Calculated properties

TiVRe<sub>10</sub>N<sub>6</sub> (#160), neutral N vacancy (Vac<sub>N</sub>) by r²SCAN -> ΔM<sub>tot</sub> per vacancy 0.00 Bohr magnetons
PaO(BO<sub>3</sub>) (#38) by r2SCAN+rVV10 -> computed electronic band gap 3.37 eV